Computed values

formula	space group	method	remark	result
Pd/InAs(001) Schottky junction	-	r²SCAN	-	interfacial energy σ -0.754 J/m^2
NaMgZnAlS$_{4}$	No. 112	r²SCAN	-	net spin moment 0.00 μB/atom
film of tetragonal V$_{5}$Si$_{3}$(101) on hexagonal AlN(10-10)	-	r²SCAN+rVV10	this method failed a lab check: work of separation	work of separation (WoS) 2.82 J/m^2
film of rhombohedral HgIn(10-14) on orthorhombic AlGaN$_{2}$(110) [wurtzite (10-10)], lattice match 2	-	r²SCAN+rVV10	-	shortest interatomic distance across the interface 2.19 Å; interface dipole Δ -0.343 eV
film of orthorhombic V$_{2}$C(110) on cubic SrS(100)	-	r²SCAN+rVV10	-	shortest interatomic distance across the interface 2.34 Å; interface dipole Δ 0.855 eV
film of cubic InP(110) on monoclinic BiScO$_{3}$(010)	-	r²SCAN+rVV10	-	work of separation (WoS) 0.839 J/m^2; shortest interatomic distance across the interface 2.10 Å; interface dipole Δ 0.598 eV
P63mc AlN(0001)B on F-43m BP(111)A, fit 3	-	r²SCAN+rVV10	-	work of separation (WoS) 4.16 J/m^2; shortest interatomic distance across the interface 1.63 Å; interface dipole Δ -2.34 eV
cubic PbSe(110) covered by cubic ZrW$_{2}$(110)	-	r²SCAN+rVV10 with HSE06 band edges	this method failed a lab check: a barrier's change between two metals on one substrate	φ$_{Bp}$ 0.548 eV